First-principles data

At the r2SCANh level, YSc2AlN4 [Pmmm] (remark: doubtful: it includes the strain energy of another functional's geometry) shows a mixing energy relative to YSc3N4 and YAl3N4 in the Pmmm structure of 14.64 meV/atom.

At the HSEsol level, YScAl2N4 [Pmmm] (remark: doubtful: it includes the strain energy of another functional's geometry) shows a mixing energy relative to YSc3N4 and YAl3N4 in the Pmmm structure of 157.6 meV/atom.